DFT results

formula; space group; method; states at Fermi level with spin-orbit coupling [per eV per atom]
Sr-Ir-Ag compound Sr6IrAg; P-31c; DFT (r2SCAN); 0.68